At the r2SCAN+rVV10 on r2SCAN geometries level, cleavage through a sheet of Ge on Si sites in the (001) plane of MoSi2 [I4/mmm] (C11b structure, 2.44 Ge per nm² or 1 per 4 primitive cells of the plane, neutral cell, cut between atomic planes 1.33 Å apart, with Si outermost on both sides) (remark: not checked against measurements) shows a relaxed ΔW_sep per Ge atom (bulk-to-surface E_seg, negative if embrittling) of -0.84 eV, a relaxed (W_sep − W_sep,pure)/W_sep,pure of -6.0 % and a relaxed work of separation W_sep (both surfaces combined) of 5.15 J/m².